monoclinic CrMo₃B₄ (Cm) by PET-OMat-S (machine-learned potential) → mean atomic volume 9.9 A^3/atom
rhombohedral BiAs₃(0001) surface (R3̄m), 7.3 Å film by v2-sregTM (remark: doubtful) → near-Fermi-level density of states (DOS, window half-width ≈ 0.2 eV) 0.164 states/eV per atom